ωB97M-V//ωB97X-D3(BJ) predicts that gaseous NbCl4(NHtBu) (name: (tert-butylamido)tetrachloroniobium) (remark: not checked against measurements) has a VIE of 9.93 eV, an electron affinity (vertical) of 2.45 eV, an adiabatic electron affinity (AEA) of 2.98 eV and a VDE (anion) of 3.27 eV.
DFT-PBEsol gives antipolar Pbca-HfO2 with 6.25% of the host cations replaced by erbium and 1.56% of the oxygen sites left vacant to compensate (clamped to the polar phase's (111) plane at +2% biaxial strain, in its own lowest orientation, one quasi-random Hf30Er2O63 cell) (remark: not checked against measurements; 4f levels left out) a calculated band gap E_g (counting any defect levels) of 3.98 eV.
DFT-PBEsol gives polar orthorhombic HfO2 (space group 29) with cation-site Y at 12.5% and compensating O vacancies on 3.12% of the O sublattice ((001) film at -2% biaxial strain, one quasi-random Hf28Y4O62 cell, uniform polarization reversal with the polar and spacer layers swapping roles) (remark: the same calculation in r2SCAN+rVV10 missed its lab check; includes an atom's hop to another site; real films switch at far lower fields) an ideal coercive field from the steepest point of the switching energy profile, forward of 11.4 MV/cm and an intrinsic coercive field from the maximum slope of the switching path, backward of 3.2 MV/cm.
binary-encounter-Bethe (BEB) theory on G0W0 levels//ωB97X-D3(BJ) predicts that gaseous Cr(CO)4(NMe3) (name: tetracarbonyl(trimethylamine)chromium) (remark: not checked against measurements) has a maximum total electron-impact ionization cross section of 28.3 Å² and an electron energy at the ionization cross section maximum of 86 eV.
r²SCAN+rVV10 gives the etch step (*N)3Si(NH2) + HCl(g) → (*N)3SiCl + NH3(g) (HCl replacing NH2) on amorphous Si3N4 surface terminated with 4.3 NH2 and 4.3 NH per nm² (at the Si that starts bonded to N at 1.73, N at 1.73, N at 1.79 and N at 1.79 Å, whose 1.73 Å bond breaks, 1.16 nm² cell) (remark: this method missed its lab check on barriers; a higher saddle may lie on the way; its edge-sharing tetrahedra may be unusually reactive; one patch of a glass that a learned potential made; one site of one small amorphous model; the saddle covers only a later part of the step; the surface is metastable, as it has a lower form) a ΔE_TS vs. isolated reactants of -0.14 eV.
DFT-r2SCAN gives Ti segregated to the coincidence interface between Ir(111) and TiN(001) (substituting on the most open Ir site, one solute atom per 1.02 nm², matched at 16:11 surface cells, rotated by 4.3°, TiN strained by 3.6% and 0.3%) (remark: not checked against measurements; an idealized interface, with no sites tried inside the TiN) a dopant or impurity segregation energy, bulk Ir substitutional site as zero (negative if trapped) of -0.02 eV.
DFT-r2SCAN predicts that V_Mo on the Si-terminated C11b MoSi2(101) surface (ideal cut, lowest-energy termination) (remark: this method missed its lab check on pure metals' adatoms; its lowest form is Si vacancy plus Si on Mo's site; a lower path may exist; may depend on the cell's size; may not be converged with the cell's size; uses lower magnetic states in which it wasn't relaxed; this ideal face wouldn't be stable in equilibrium) has a barrier height for diffusion across [010] (lowest metastable state on the path taken as zero) of 3.57 eV.
r²SCAN+rVV10 predicts that a surface Ti atom (bonded to 3 N, and to 2 O of the adsorbate; 0.9 Å above the adsorbate-free surface's top heavy atom) beside intact adsorbed RuO4 on TiN(111), with a full layer of NH in the places of the next N (coverage 1.08 per nm²) (remark: an idealized termination; a bond of the surface opens) has a distance from Ti to its nearest bonded N neighbour of 1.92 angstrom, a max. Ti-N bond distance of 2.03 angstrom, a minimum Ti–O bond distance to the adsorbed species of 1.92 angstrom and a distance from Ti to its farthest bonded O neighbour in the adsorbate of 1.93 angstrom.